First-principles data

O interstitial in amorphous InGaZnO₄, at a site where it rests at charge 0 as a peroxide ion, with O bonded to In at 2.12 Å, In at 2.16 Å, and O bonded to In at 2.11 Å
functional: DD-PBE0
remark: a learned potential made the glass; not checked against measurements, and a related check on crystals missed; a single hole may be bound too weakly; one site in one model
charge-state transition level (0/-) under the CBM: 1.33 eV
charge-state transition level (-/2-) under the CBM: 1.65 eV
acceptor ionization energy (0/-): 2.19 eV
charge-state transition level (-/2-) referenced to the VBM: 1.86 eV